tetragonal AgMg2AlS4 (space group I-42m) by DFT-r2SCAN -> lattice thermal conductivity in its best direction at 300 K by the Boltzmann equation in r2SCAN 3.82 W/(m K), mean lattice thermal conductivity with one isotope of each element at 300 K by the Boltzmann equation in r2SCAN 3.72 W/(m K), share of the heat-carrying phonons' scattering that is by four-phonon collisions at 300 K by the Boltzmann equation in r2SCAN 23.2 %, free path beyond which half of the heat is carried at 300 K by the Boltzmann equation in r2SCAN 42.2 nm, lattice thermal conductivity along a at 300 K by the Boltzmann equation in r2SCAN 3.61 W/(m K), lattice thermal conductivity along b at 300 K by the Boltzmann equation in r2SCAN 3.61 W/(m K)
Ca4SeS3 (space group Pm-3m) by DFT-r2SCAN -> lattice thermal conductivity in its best direction at 300 K by the Boltzmann equation in r2SCAN 14.45 W/(m K)